DFT results

Within ωB97X-D3(BJ), the product complex of the gas-phase abstraction MoH2(EtCp)2 + H → MoH(EtCp)2 + H2 (doublet) is found to have a r_Mo–H (bond cleaved in the reaction) of 4.10 angstrom, a Mo-H Mayer bond order (bond broken by the reaction) of 0.02, a H–H distance (bond formed in the reaction) of 0.76 angstrom and a MBO(H–H) for the bond made in the reaction of 0.97.